DFT results

We ran PBE+D3(BJ) on rhombohedral Cs3RbAu7Sn2 [R3m] (remark: doubtful: it includes the strain energy of another functional's geometry) and found that its formation energy referenced to the R-3m phases of Cs4Au7Sn2 and Rb4Au7Sn2 is -4.769 meV atom⁻¹.